Compound	Symmetry	Theory	Enthalpy of mixing ΔH_mix from the I4̄2m end members Na₃TaS₄ and Na₃TaSe₄ [meV atom⁻¹]
Na3 S2 Se2 Ta1	Fmm2, no. 42	HISS	1.041